Calculations on a substitutional W impurity at the Si site (W_{Si}) in 3C-SiC (spin-polarized, total moment 0 μB at charge state +2 and 1 μB at charge state +1) with HSE06 + one-dimensional multiphonon theory (remark: from an extrapolated curve; other routes probably dominate; such values missed their lab check badly, and real capture can be far faster) yield a direct multiphonon capture cross-section at 300 K (electron capture at charge +2) of 1.6e-21 cm², a direct multiphonon capture cross-section at 150 K (electron capture at charge +2) of 2.5e-21 cm², a direct multiphonon capture cross-section at 450 K (electron capture at charge +2) of 1.6e-21 cm², a direct multiphonon capture coefficient at 300 K (electron capture at charge +2) of 3.3e-14 cm³/s and an activation energy of the capture cross-section near 300 K (electron capture at charge +2) of -0.01 eV.
Calculations on the reaction NiCp(NO)* → Ni(Cp)* + NO* on Al/Ni-terminated NiAl(110) precovered with 10.7 H per nm² (0.94 nm² cell) with harmonic transition-state theory on rev-vdW-DF2 (remark: this method missed its lab check on clean surfaces' barriers; the barrier may be too high, as the path starts above the reactants' lowest state; the layer rearranges into a higher form than its reference, and a lower one may exist; may be too fast, as any rise to the separated fragments isn't counted) yield a log10 of the reaction probability per collision from the gas (300 °C, if the layer doesn't block it) of 0.0.
Calculations on a C atom (bonded to H, 2 C and Zr) of intact adsorbed ZrCp(NMe2)3 on CoSi2(111) without adsorbates, its outer trilayer consisting of one Co plane between two Si planes (surface coverage 0.91 nm⁻²) with r²SCAN ΔSCF on r²SCAN+rVV10 geometries (remark: not checked against measurements; partly dissociated, with a bond stretched by over 18%; a charge-transfer final state, so the main line may lie higher) yield a core-level C 1s binding-energy shift (relative to C bonded to H, 2 C and Zr in gaseous ZrCp(NMe2)3, after adding the adsorbate-free surface's work function) of -0.60 eV and a final-state (screening) part of the C 1s shift (relative to C bonded to H, 2 C and Zr in gaseous ZrCp(NMe2)3, after adding the adsorbate-free surface's work function) of -1.49 eV.
Calculations on the band of the rock of CH3 bonded to C (4 modes per cell) at the reacting site after the step Ru(dmbd)(CO)3 → Ru(dmbd)(CO)2* + CO* (dmbd = 2,3-dimethylbutadiene) on pristine Mo(110) (cell area 1.1 nm²) with rev-vdW-DF2 (remark: such values missed their lab check in r2SCAN+rVV10; the product may have lower forms) yield a harmonic wavenumber (intensity-weighted mean) of 999 cm-1.
Calculations on the second transition state in the aqueous cleavage of the Si-C bond of SiF3-CH3 (a cluster model of a low-k organosilicate) by water (1 further explicit water, in pure water, associative path; at this point: Si-C breaks and 2 H transfers) with ωB97M-V/SMD//B3LYP-D4 yield a Si-C Wiberg bond order (bond to the leaving group) of 0.47, an intrinsic atomic orbital charge on the central Si of 1.98 e and an intrinsic atomic orbital charge on the leaving C of -0.91 e.
Calculations on gaseous SbBr2(NH2) (name: amidodibromoantimony) with binary-encounter-Bethe (BEB) theory on G0W0 levels//ωB97X-D3(BJ) (remark: not checked against measurements) yield a total electron-impact ionization cross section at 10 eV of 0.0153 Å², a total electron-impact ionization cross section at 12 eV of 1.14 Å², a total electron-impact ionization cross section at 15 eV of 3.88 Å², a total electron-impact ionization cross section at 20 eV of 7.82 Å², a total electron-impact ionization cross section at 30 eV of 12.6 Å² and a total electron-impact ionization cross section at 50 eV of 15.8 Å².
Calculations on the gas-phase silylation Ti(N(CH3)2)2Cl2 + Si2H6 → Ti(N(CH3)2)(SiH3)Cl2 + SiH3N(CH3)2 with r²SCAN-D4//ωB97X-D3(BJ) (remark: not checked against measurements) yield an activation enthalpy at 298 K (from separated reactants, singlet path) of 103.2 kJ/mol.
Calculations on adsorbed acetic acid on the bare (111) surface of gold (non-dissociative adsorption, θ = 0.86 nm⁻²) with r²SCAN+rVV10 (remark: the real surface's reconstruction is left out) yield a net Bader charge on the adsorbate of 0.01 e and a work function change on adsorption of -0.73 eV.
Calculations on oxygen interstitial close to the amorphous HfO2/amorphous InGaZnO4 interface (interface 1, depth 0.0 Å (a-HfO2), coordinated by 2 O at charge +2 and by 1 Ga, 1 Hf, 1 Zn at charge -2) with hybrid DFT (HSE06) (remark: one site in one model; the defect moves or rebonds away from this site; its depth differs with its charge) yield a net spin moment (charge state -2) of 0.00 μB, a length of the O atom's shortest bond, to Ga (charge state -2) of 1.836 Å and an intrinsic atomic orbital (IAO) charge of the O atom (charge state -2) of -0.94 e.
With ωB97X-D3(BJ), we obtain for a gas-phase ligand-exchange intermediate (reactants ReF6 + AlCl3, products ReClF5 + AlCl2F) (doublet, before the old bond breaks but after the new one forms) a Al-F distance (bond that the reaction forms) of 1.77 Å and a Al-F Mayer bond order (bond that the reaction forms) of 0.66.
With r²SCAN ΔSCF on r²SCAN+rVV10 geometries, we obtain for a C atom (in C4H10AlO; bonded to 3 H and C; one of 2 alike) of the adsorbed product of the step O-H* + AlMe2(OiPr) → O-AlMe(OiPr)* + CH4 on non-crystalline HfO2 carrying 6.7 OH per nm² of surface (surface coverage 0.84 nm⁻²) (remark: not checked against measurements; one small patch, and a learned potential made the glass; the product may have lower forms) a core-level C 1s binding-energy shift (relative to C bonded to 3 H and C in gaseous AlMe2(OiPr)) of -0.62 eV, an initial-state part of the C 1s shift (relative to C bonded to 3 H and C in gaseous AlMe2(OiPr)) of 0.28 eV and a final-state (screening) part of the C 1s shift (relative to C bonded to 3 H and C in gaseous AlMe2(OiPr)) of -0.90 eV.
With optB88-vdW//rev-vdW-DF2, we obtain for the dissociation of adsorbed SiH(CH3)3 into adsorbed SiH(CH3)2 and adsorbed CH3 on Ru(0001) bearing 2.5 acetylacetonate ligands per nm² (1.59 nm² cell, acac: acetylacetonate) (remark: the same calculation in rev-vdW-DF2 missed its lab check on clean surfaces' barriers; the saddle has no imaginary mode on a rigid slab; DFT didn't follow the whole path; an earlier saddle may be higher) an activation barrier from the adsorbed reactant of 0.92 eV.
With r²SCAN+rVV10, we obtain for CF4 adsorbed on fluorinated rutile SnO2(110), with 4.7 terminal F and 4.7 bridging F per nm² (coverage 0.78 per nm², intact) (remark: not checked against measurements; depends on the slab's thickness) an adsorption energy (negative if bound) of -0.25 eV.
Calculations on a bilayer of GaSe-type GaInS2 (S-In-Ga-S from the bottom) on GaSe midway between AbbA BccB and AbbA CaaC stacking (stacking sequence read from the bottom up, capital letters denote anions, lattice-matched by strain) with optB86b-vdW (remark: not checked against measurements; sensitive to the choice of valence shells) yield an energy relative to AbbA BccB stacking of 14.02 meV per unit cell and an interlayer spacing between the facing atomic planes of 3.214 Å.
With hybrid DFT (HSE06), we obtain for vanadium (V, which isn't a vacancy) on Al's site in wurtzite AlN [P63mc] (charge 0, spin 1, about C3v symmetry, nucleus: N with 3 Al at 1.88 Å and 1 V at 2.01 Å, 2.01 Å from the atom with the most spin) an isotropic ¹⁴N hyperfine coupling a of -2.90 MHz, an axial ¹⁴N hyperfine coupling b (A∥ = a + 2b) of -0.44 MHz, a quadrupole coupling eQVzz/h of ¹⁴N of 0.00 MHz, a net spin on the atom (in its Voronoi cell) of 0.025 electrons, a net s spin on the atom (in its PAW sphere) of -0.002 electrons and a net p spin on the atom (in its PAW sphere) of -0.001 electrons.
With DFT (r2SCAN), we obtain for GaP (F-43m) at a substitutional Mg doping level of 7.7×10²⁰ cm⁻³ (Ga-site dopant fraction x = 3.12%) (periodic charge-neutral doping, pristine r2SCAN lattice constants, SOC not included) (remark: the same calculation in HSE06 missed its lab check) an optical effective mass of the holes of 0.482 m_e and a unscreened plasma energy of 1.49 eV.
With PBEsol ΔSCF on r²SCAN+rVV10 geometries, we obtain for a C atom (bonded to 3 H and Si; one of 2 alike) of intact adsorbed SiMe2(NMe2)2 on bare Ta(110) surface (surface coverage 0.81 nm⁻²) (remark: not checked against measurements; at best metastable, as a reacted form is lower) a core-level C 1s binding-energy shift (relative to C bonded to 3 H and Si in gaseous SiMe2(NMe2)2, after adding the adsorbate-free surface's work function) of -0.10 eV.
Calculations on the reaction SiClN(CH3)2* → N(CH3)2* + SiCl* on Sc/Si-terminated ScSi(010) (axes c < a < b) with RPBE//rev-vdW-DF2 (remark: further bonds break past the saddle) yield an activation barrier from the adsorbed reactant of 0.54 eV.
With DFT (r2SCAN), we obtain for a suspended (110)-oriented film, 2.95 nm in thickness, of tetragonal Ti-Al compound TiAl [P4/mmm] (21 atomic layers thick, Al-terminated on both sides, indices refer to the four-atom unit cell) (remark: magnetic here, unlike the bulk, perhaps spuriously) a relaxed interlayer spacing (layers 1 and 2 from the top) of 1.294 Å, a relaxed interlayer spacing (layers 2 and 3 from the top) of 1.418 Å and a relaxed interlayer spacing (layers 3 and 4 from the top) of 1.423 Å.
Calculations on a substitutional C impurity at the O site (C_{O}) in monoclinic ZrO2 (oxygen site having 3 zirconium neighbours, mean distance 2.09 Å, excess of spin-up over spin-down worth 0 μB at charge +6 and 1 μB at charge +5) with DFT (r2SCAN) (remark: it has rearranged away from the named sites; one charge is never the lowest (negative U); an unsure charge correction; the host also self-traps holes; from an extrapolated curve; such barriers missed their lab check, and real ones can be far lower) yield a Marcus capture barrier (hole capture at charge +5) of 0.03 eV.
With r²SCAN+rVV10//rev-vdW-DF2, we obtain for SiClI adsorbed on the Si-terminated Mo5Si3(110) surface (remark: the same calculation in rev-vdW-DF2 missed its lab check) a formation energy (against HCl(g), SiH4(g), HI(g) and H2(g)) of -2.86 eV.
Calculations on the reaction Ni(acac)2* → Ni(CH3C(O)CHC(CH2)O)(acac)* + H* on Ni/Si-terminated NiSi(010) (axes b < a < c) (acac: acetylacetonate) with harmonic transition-state theory on optB88-vdW//rev-vdW-DF2 (remark: the same calculation in rev-vdW-DF2 missed its lab check on barriers; the barrier may be far too high, as the path may not begin at the reactant's lowest pose) yield a log10 of the forward rate constant in s⁻¹ (200 °C) of 4.0, a log10 of the forward rate constant in s⁻¹ (300 °C) of 5.7, a log10 of the forward rate constant in s⁻¹ (400 °C) of 6.9, a log10 of the backward rate constant in s⁻¹ (300 °C, per site at unit coverages) of -0.1 and a log10 of the reaction probability per collision from the gas (300 °C) of 0.0.
With r²SCAN+rVV10, we obtain for N2O/Si(111):Cl, with each top-layer Si bonded to a single Cl (non-dissociative adsorption, θ = 0.87 nm⁻²) a deformation energy of the surface of 0.00 eV, a deformation energy of the adsorbate of 0.00 eV, an interaction energy of the deformed adsorbate and surface of -0.15 eV, a nonlocal dispersion term of the adsorption energy of -0.10 eV, a zero-point energy change on adsorption of 0.01 eV and a highest harmonic wavenumber of the adsorbate of 2337 cm-1.
Calculations on a vacancy–H defect pair (V_{Zn}–H_{i}) in cubic ZnTe (charge -1, C3v symmetry, local vibrational mode: the 2nd highest of 2, a bend or wag of H across its bond to Te, 2-fold degenerate) with DFT (r2SCAN) yield a share of the mode's kinetic energy (on the defect's H) of 0.96.